We ran r2SCAN on HSE06 geometries on Sn on Si's site next to Zn on Si's site in diamond cubic Si in Fd-3m (charge -1, spin 1/2, about C3v symmetry, nucleus: Si with 1 Zn at 2.33 Å and 3 Si at 2.33 to 2.35 Å, 3.83 Å from the atom with the most spin, mean of 3 alike) and found that its net spin on the atom (in its Voronoi cell) is 0.029 electrons.